Compound & Space group & Theory & Result \\
\hline
AgAuICl & Cm & WC & energy of formation -0.20 eV per atom \\
Pb2SrS3 & Immm & r²SCAN & hole mass (harmonic mean over directions) 0.286 m_e \\